First-principles data

| Compound | Case | Theory | Remark | Result |
|---|---|---|---|---|
| amorphous Si2N2O with 1.7 NH2, 3.4 OH and 3.4 NH per nm² | MoO2Cl2 adsorbed on a full inhibitor layer of (dimethylamino)trimethylsilane (bound by SiMe3(NMe2) + H* → SiC3H9* + C2H7N; 2.5 per nm²), less one molecule per cell,, 1.18 nm² cell, gas at 10 Pa | transition-state theory on rev-vdW-DF2//r²SCAN+rVV10 | not checked against measurements; one patch of a glass that a learned potential made; the slab has a lower form; with estimated vibrations | log10 of the equilibrium fractional coverage by the intact molecule, ignoring reactions (400 °C) -8.3 |
| aqueous cleavage of the Sn-O bond of Sn(CH3)(OH)2-OSn(OH)2CH3 (a cluster model of a tin-oxo resist) by Cl⁻ | explicit solvation by 3 further H2O, 1 mol dm⁻³ etchant, mechanism in which the metal first coordinates the new ligand | LC-ωPBE-D3(BJ)/SMD//B3LYP-D4 | this method missed its lab check; the change with temperature is unreliable; the metal has fewer neighbors than in many solids, so may react far more easily than its film; the metal may hold too few waters; ωB97M-V's barriers on metals are below measured ones; forms with a further bridge, which can be much lower, were left out | log10 of the Eyring rate per bond in s⁻¹ (80 °C, 1 mol/L of etchant) 8.3 |
| aqueous conversion of [In(CH5N)(H2O)5]³⁺ (octahedral, singlet, ligand bound by 1 amine N) to [In(CH5N)(H2O)6]³⁺ (pentagonal bipyramidal, singlet, ligand bound by 1 amine N) | balanced by liquid water; ligand, in any protonation state: methylamine | LC-ωPBE-D3(BJ)/SMD//B3LYP-D4 with no outer waters | not checked against measurements | standard Gibbs energy change at 25 °C 19.3 kJ/mol |
| Ag atom occupying an Ta site in amorphous Ta40W35Si25 | averaged over sites | RPBE on r²SCAN geometries | not checked against measurements; a learned potential made the glass; only 2 sites gave a value | substitution energy (against bulk Ag and bulk Ta) 1.72 eV |
| parallel-stacked bilayer BN sliding from the Ab Bc to the Ab Ca configuration | biaxial strain of -4%, stacking sequence read from the bottom up, capital letters denote anions | DFT-LDA | not checked against measurements | 2D elastic constant C11 of one layer 382.7 N/m; 2D elastic constant C12 of one layer 132.5 N/m |
| gas-phase ion-pair formation e⁻ + Mo(MeCp)2 → Mo(MeCp)⁺ + MeCp⁻ + e⁻ | - | B2GP-PLYP-D3(BJ)//ωB97X-D3(BJ) | not checked against measurements | thermochemical threshold energy at 0 K 9.54 eV |
| Hf0.5Zr0.5O2:Ge (polar orthorhombic, Pca2_1) with Ge on 3.12% of cation sites and 1.56% of O sites vacant, the vacancies uncompensated | no applied stress, one quasirandom Zr16Hf15GeO63 supercell, single-domain homogeneous reversal by way of the T phase (P4_2/nmc) | DFT (r2SCAN) | not checked against measurements | switching barrier 46.2 meV per formula unit; energy of the reversed state relative to the start, with the dopants left in place 27.9 meV per formula unit; spontaneous polarization (half the charge switched along c) 46.1 μC/cm² |
| methylated amorphous SiO2 with 2.8 × 10¹⁴ Si-CH3/cm² and 1.4 × 10¹⁴ OH/cm² (SiOCH model) | reaction O-[C4H12NSi]* + RuCp2 → O-Ru(C5H5)* + [C4H12NSi]C5H5 (RuCp2 = bis(cyclopentadienyl)ruthenium) at a full inhibitor layer of bis(dimethylamino)dimethylsilane (bound by SiMe2(NMe2)2 + H* → SiC4H12N* + C2H7N; 0.7 per nm²), A = 1.45 nm², P = 10 Pa | transition-state theory on optB88-vdW//r²SCAN+rVV10 | not checked against measurements; a higher saddle may lie on the way; one patch of a glass that a learned potential made; the slab may have a lower form; with estimated vibrations | log10 of the rate constant of the reaction from the adsorbed state in s⁻¹ (250 °C) -21.2 |
| clean TiN(100) | reaction [C6H6N]* + MoCp2H2 → H* + [C6H6N]MoH(C5H5)2 (MoCp2H2 = bis(cyclopentadienyl)dihydridomolybdenum) at a full inhibitor layer of aniline (bound by aniline → C6H6N* + ½ H2; 4.5 per nm²), A = 1.78 nm² per cell | r²SCAN+rVV10 | not checked against measurements; from a constrained structure, not a true saddle; its electronic state is in doubt | transition-state energy (relative to the separated reactants) 4.51 eV; activation barrier (from the adsorbed state) 5.05 eV |
| Si | W at an interstitial site | r²SCAN with HSE06 band edges | a lower state may be missing | zero phonon line (electron capture at charge +1) 0.72 eV; relaxation energy (electron capture at charge +1) 0.09 eV; mean phonon energy (electron capture at charge +1) 36 meV; lower bound on the Huang Rhys factor (electron capture at charge +1) 2.4; classical barrier to nonradiative capture (electron capture at charge +1) 1.19 eV; emission width at 300 K (electron capture at charge +1) 0.17 eV |
| gas-phase dissociative electron attachment e⁻ + HfCpCl → HfCp + Cl⁻ | - | PBE0-D3(BJ)//ωB97X-D3(BJ) | not checked against measurements; a ground state's spin is unsure | thermochemical threshold energy at 0 K 1.95 eV |
| formation of Al(N(CH3)2)* and acac* from Al(N(CH3)2)(acac)* on the Al/Ni-terminated (110) facet of NiAl | acac: acetylacetonate | r²SCAN+rVV10//rev-vdW-DF2 | this method puts whole depositions too far uphill | reaction energy (each species adsorbed separately) 1.59 eV |